{"formula": "LaAsO4", "sg": "I4_1/a", "xc": "rMS-RPBEl", "enthalpy of formation [eV per atom]": -2.24, "experimental value": "LaAsO4 (P21/c): formation enthalpy -1556.9 kJ/mol (298 K)"}